{"formula": "Ba2SrTeO6", "sg": "R-3", "xc": "r²SCAN", "electrons per atom (filled shells, Ba 5p)": 5.9, "band centre from the valence band top (filled shells, Ba 5p) [eV]": -10.73, "electrons per atom (filled shells, Te 5s)": 0.7, "band centre from the valence band top (filled shells, Te 5s) [eV]": -8.36, "electrons per atom (filled shells, Te 5p)": 1.2, "band centre from the valence band top (filled shells, Te 5p) [eV]": -4.49}
{"formula": "La2IrPd3Ge4", "sg": "P4mm", "xc": "r²SCAN", "shear modulus [GPa]": 37.1, "Young's modulus [GPa]": 101, "Poisson ratio": 0.37, "density [g/cm³]": 9.28, "hydrostatic bulk modulus [GPa]": 126, "universal anisotropy index": 0.90}
{"formula": "Fr2GeAs2", "sg": "Ibam", "xc": "r²SCAN+rVV10", "formation energy [eV per atom]": -0.5}
{"formula": "BiMnSe2", "sg": "R-3m", "xc": "r²SCAN+rVV10", "plasma frequency [eV]": 4.89, "rms Fermi velocity [×10⁵ m/s]": 7.38, "resistivity times mean free path [×10⁻¹⁶ Ω m²]": 16.9, "lowest plasma frequency [eV]": 3.43, "highest plasma frequency [eV]": 5.47, "resistivity times mean free path along best axis [×10⁻¹⁶ Ω m²]": 14.3}
{"formula": "Ca2Ir2GaSn3", "sg": "Cm", "xc": "r²SCAN", "remark": "metallic, and in good metals electrons carry most of the heat", "bulk over shear modulus": 1.96, "longitudinal sound speed [km/s]": 3.98, "transverse sound speed [km/s]": 2.19, "mean sound speed [km/s]": 2.45, "Debye temperature [K]": 262, "minimum lattice thermal conductivity [W/(m K)]": 0.60}
{"formula": "Ba2Sr3Si7", "sg": "P-62m", "xc": "r²SCAN", "reflectance (450 nm) [%]": 44, "reflectance (550 nm) [%]": 40, "reflectance (633 nm) [%]": 35, "reflectance (650 nm) [%]": 34}
{"formula": "BiUS4", "sg": "P2/m", "xc": "r²SCAN+rVV10", "electron effective mass [electron masses]": 7.20}
{"formula": "Rb2NiF6", "sg": "Fm-3m", "xc": "r²SCAN+U", "electron density of states mass [m_e]": 8.6, "effective density of conduction states at 300 K [per cm³]": 6.3e+20, "distance to the next conduction band [eV]": 0.11, "hole mass [m_e]": 19, "hole density of states mass [m_e]": 35, "effective density of valence states at 300 K [per cm³]": 5.2e+21}
{"formula": "SrLa2Bi9", "sg": "P4/mmm", "xc": "r²SCAN+rVV10", "mean Bader basin volume (Sr) [Å³]": 19.7, "mean Bader basin volume (La) [Å³]": 24.0, "mean Bader basin volume (Bi) [Å³]": 33.9}
{"formula": "HfPd5Zn4", "sg": "P4/mmm", "xc": "r²SCAN", "mean Bader charge (Hf) [e]": 1.52, "mean Bader charge (Pd) [e]": -0.67, "mean Bader charge (Zn) [e]": 0.46}
{"formula": "Cs3BaCa2Cl9", "sg": "P-3m1", "xc": "r²SCAN+rVV10", "electron mass (in the ab plane) [m_e]": 0.46, "electron mass (along c) [m_e]": 0.43}
{"formula": "Zr4FePt", "sg": "I422", "xc": "r²SCAN", "absorption of a small sphere in water (400 to 700 nm) [μm²/μm³]": 16, "absorption of a small sphere in water (700 to 1350 nm) [μm²/μm³]": 4.0}
{"formula": "Y3Au2Zn2Si4", "sg": "Immm", "xc": "r²SCAN", "reflectance (450 nm) [%]": 46, "reflectance (550 nm) [%]": 47, "reflectance (633 nm) [%]": 49, "reflectance (650 nm) [%]": 49}
{"formula": "BaSnBi2", "sg": "Cmcm", "xc": "r²SCAN+rVV10", "bulk modulus [GPa]": 39}
{"formula": "Sc3Bi", "sg": "I4/mmm", "xc": "r²SCAN", "net spin moment (with spin-orbit coupling) [μB per formula unit]": 1.65}
{"formula": "GaF3·3H2O", "sg": "R3m", "xc": "r²SCAN+rVV10 shifted to the HSE06 gap", "onset of direct absorption at 1 per μm [eV]": 8.00, "calculated onset above band gap [eV]": 0.25, "onset of direct absorption at 10 per μm [eV]": 9.12, "direct absorption at 589 nm [per μm]": 0.00, "efficiency of an ideal solar cell 0.5 μm thick by direct absorption [%]": 0.0}